Calculated properties

| Crystal | Space group | Case | Method | Result |
|---|---|---|---|---|
| LiSrP | P63/mmc | (11-20) surface plane, 4.3 Å thick film | HSE06 | surface energy 0.7 J m-2 |
| Cs2SnCl2At2 | I4/mmm | - | HSEsol | calculated E_gap 2.0 eV |
| zeta-niobia | - | Ge replacing Nb, 1-in-8 replacement | TPSSh | calculated energy separation between the highest filled and lowest empty states 1.671 eV; M_tot per cell 1 μB; maximum spin magnetic moment on a single atom 0.686 μB |
| caesium sulphide | Pnma | - | rev-vdW-DF2 | calculated E_gap 2.0 eV |